DFT results

According to r²SCAN+rVV10, Y3HfSb5 in P63/mcm, no. 193 has an energy of the cheapest swap of two unlike atoms of 1.52 eV.